DFT results

beta-Ga2O3 in C2/m, Fe on Ga's site next to Hf on Ga's site, charge +1, spin 5/2, on the Ga site with 6 O at a mean 2.00 Å and the Ga site with 6 O at a mean 2.00 Å, about C1 symmetry, nucleus: O with 3 Ga at 1.87 to 2.10 Å and 1 Fe at 2.05 Å, 2.05 Å from the atom with the most spin
functional: DD-PBE0 on HSE06 geometries
¹⁷O A_iso: -9.95 MHz
anisotropic part b of the ¹⁷O hyperfine interaction (A∥ = a_iso + 2b): -2.92 MHz
CQ(¹⁷O): -2.57 MHz
Voronoi atomic spin population ρ: 0.087 electrons

polar Pca2_1 HfO₂(001) slab between the (110) faces of two tungsten electrodes shorted together, 8 cation planes thick, bcc W strained to fit the film, abrupt single-domain model, polarization counted from cubic fluorite, with 1/2 N added for each outermost cation at its top interface, polarized toward the top interface
functional: RPBE on r2SCAN+rVV10 geometries
remark: the same calculation in HSE06 missed its lab check
electron injection barrier at the electrode from which the polarization points away: 1.65 eV
electron barrier height for polarization directed toward the interface: 1.84 eV
Φp (P pointing away from the interface): 2.92 eV
hole barrier Φh at the interface with positive bound polarization charge: 2.73 eV